DFT results

isolated neutral He–Ge diatomic system, lowest electronic state found, unrestricted calculation by scalar-relativistic r2SCAN -> ⟨S²⟩ value at R = 0.7 Å 2.01, ⟨S²⟩ value at R = 0.8 Å 2.01, ⟨S²⟩ value at R = 0.9 Å 2.01, ⟨S²⟩ value at R = 1 Å 2.01, ⟨S²⟩ value at R = 1.1 Å 2.01, ⟨S²⟩ value at R = 1.2 Å 2.01
dissociative attachment of a free electron to CHFBr2 (gas phase, products CHFBr⁻ and Br) by B2GP-PLYP-D3(BJ)//ωB97X-D3(BJ) (remark: not checked against measurements) -> 0 K thermochemical limit for the reaction 1.41 eV
otherwise H-passivated 4H-SiC(000-1), reaction SiCl2(g) + CH3* → CH2(SiHCl2)* (insertion in a surface bond) at a surface C atom, H on an adjacent C, 0.98 nm² surface cell by r2SCAN+rVV10 (remark: not checked against measurements) -> adsorption energy prior to reaction, negative for binding -0.36 eV, overall reaction energy, from the separated reactants to the product -1.64 eV
alpha-quartz silicon(IV) oxide (space group P3221, No. 154), substitutional P on the Si site adjacent to substitutional B on the Si site, charge -1, spin 1/2, about C1 symmetry, nucleus: O with 1 P at 1.61 Å and 1 Si at 1.62 Å, 1.61 Å from the atom with the most spin, the higher in isotropic coupling's size of 2 such by HSE06 hybrid DFT (remark: this charge is never the stable one) -> ¹⁷O isotropic hyperfine coupling constant -25.3 MHz, ¹⁷O dipolar hyperfine coupling T (A∥ = a_iso + 2T) -4.73 MHz, electric quadrupole interaction constant eQV_zz/h of O-17 -7.61 MHz, asymmetry parameter η 0.40, N↑ − N↓ in the atom's Voronoi cell 0.029 electrons, integrated s spin density inside the atomic PAW sphere 0.003 electrons
V_O in TiN(001)/a-HfO2/TiN(001) with 5.2×10¹⁴ cm⁻² extra O, in a-HfO2, 9.7 Å from the outermost atomic plane of the electrode at interface 1, coordinated by 4 Hf, 8.6×10¹³ cm⁻² by HSE06 hybrid DFT (remark: one site in one model; only metastable here) -> defect charge state with EF aligned to the electrode Fermi level 2 e, electrons donated by the defect to the electrode (Bader) 0.73, shortest Hf···Hf distance across the vacancy site 3.37 Å
rutile tin(IV) oxide (space group P42/mnm, No. 136), interstitial H atom adjacent to a vacant Sn site, charge -2, spin 1/2, about C1 symmetry, nucleus: Sn with 6 O at 2.02 to 2.07 Å, 2.07 Å from the atom with the most spin by r2SCAN on HSE06 geometries -> N↑ − N↓ in the atom's Voronoi cell -0.007 electrons
HfZrO4 (space group Pc), B migration by the interstitial mechanism, an ordered alloy, path: the lowest for long-range travel along one line, charge -1 by HSE06 hybrid DFT (remark: a rival form or path lies close; not checked against measurements) -> lowest eigenvalue of the saddle-point elastic dipole tensor relative to the orientation-averaged ground state (positive for lattice expansion) -2.8 eV, middle eigenvalue of ΔP = P_saddle − ⟨P_ground state⟩, with ⟨ ⟩ the average over orientations (positive for lattice expansion) 0.0 eV, highest principal value of the activation elastic dipole tensor (saddle point minus orientation-averaged ground state, positive for expansion) 14.6 eV
H + SiCl(CH3)3 → HCl + Si(CH3)3 (abstraction, gas phase) by transition-state theory with Eckart tunneling on PBE0-D3(BJ)//ωB97X-D3(BJ) -> log10(k∞/cm³ molecule⁻¹ s⁻¹) at 100 °C -20.8, log10(k∞/cm³ molecule⁻¹ s⁻¹) at 200 °C -18.7, log10(k∞/cm³ molecule⁻¹ s⁻¹) at 300 °C -17.3, log10(k∞/cm³ molecule⁻¹ s⁻¹) at 400 °C -16.2
(110) face of bare tungsten, ordered monolayer of the amine C18H39N (R-NH2 → RNH2*, R = octadecyl), Γ = 4.04 molecules nm⁻², 2/cell by r2SCAN+rVV10 on rev-vdW-DF2 geometries (remark: not checked against measurements) -> average reaction energy per adsorbate (uncoated surface and gas as reference, negative = favourable) -2.74 eV, work function of the unfunctionalized surface 5.02 eV
WC (space group P-6m2), Si on C's site by PBEsol on r2SCAN geometries (remark: not checked against measurements) -> heat of solution of silicon (references: bulk Si, diamond-phase carbon) 3.45 eV
nickel monoaluminide (space group Pm-3m, No. 221), nickel atoms randomly occupying aluminum lattice sites, concentration 24% on the aluminum sublattice, 11.8 per 100 sites overall, frozen ions, orientationally averaged by PBEsol + Kubo-Greenwood (remark: not checked against measurements; a cell changed shape, which a film might not allow) -> electrical resistivity in the T → 0 limit 34.9 micro-ohm cm, concentration-normalised residual resistivity of the defects 3.0 μΩ cm per % of sites
amorphous SiO2 on amorphous InGaZnO4 (model 2), O atom (bonded to 1 Si at 1.65 Å and 2 Zn at 1.87 to 2.08 Å; 0.1 Å into the amorphous InGaZnO4 from the interface) in a stack by PBEsol ΔSCF on HSE06 geometries (remark: atoms' shifts narrowly missed their lab check; one small model of the interface) -> ΔEB(O 1s) referenced to the average line position inside the a-InGaZnO4 layer 1.38 eV, initial-state (IS) term of the O 1s core-level shift (CLS) with the mean line inside the amorphous InGaZnO4 taken as zero 0.60 eV, O 1s final-state shift vs. the mean BE inside the a-InGaZnO4 layer 0.78 eV
an isolated pair of neutral Rh and Ir atoms, lowest electronic state found, spin-unrestricted by scalar-relativistic r2SCAN -> ⟨S²⟩ value at R = 0.9 Å 2.09, ⟨S²⟩ value at R = 1 Å 2.10, ⟨S²⟩ value at R = 1.1 Å 2.01, ⟨S²⟩ value at R = 1.2 Å 2.00, ⟨S²⟩ value at R = 1.3 Å 0.00, ⟨S²⟩ value at R = 1.4 Å 0.00
appearance of F⁺ from gaseous CH2FI under electron impact (co-products: CH2I + 2 e⁻) by CCSD(T)//ωB97X-D3(BJ) -> 0 K thermochemical limit for the reaction 21.88 eV
diamond (carbon), substitutional Cl, +1 charge state, excluding phonon scattering by free carriers by r2SCAN + T-matrix and Boltzmann transport (remark: this method missed its lab check on dopants that give free carriers) -> lattice heat conductivity for 1 × 10¹⁷ defects per cubic centimetre at 300 K 2310 W m-1 K-1, phonon heat conductivity for 1 × 10¹⁸ defects per cubic centimetre at 300 K 2100 W m-1 K-1, kL (300 K, defect conc. 1e19 cm⁻³) 1310 W m-1 K-1, lattice thermal conductivity at 300 K for a defect concentration of 1 × 10²⁰ cm⁻³ 481 W m-1 K-1
titanium carbosilicide (space group P63/mmc, No. 194), Ru_i migration by optB86b-vdW on r2SCAN geometries (remark: not checked against measurements) -> activation energy for migration within the (001) plane 0.93 eV, upper limit on the migration energy for diffusion in all three dimensions 8.06 eV, E_sol of Ru at the highest saddle point (μ_Ru = E_bulk) 1.81 eV